Computed values

Formula	Symmetry	System	Method	Remark	Maximum zone-center phonon frequency (no LO-TO splitting) [cm-1]
trigonal Mg5HgO6	P-3m1	-	PET-OMAD-S (machine-learned potential)	without LO-TO splitting	626
FePd	I41/amd	+0.5% biaxial strain in the (001) plane	DFT-HSE06	without LO-TO splitting	240
tetragonal silver aluminium diselenide	P-4m2	-	DFT-PBEsol	without LO-TO splitting	385
monoclinic SbNO	Cc	-	DFT-r2SCAN	without LO-TO splitting	885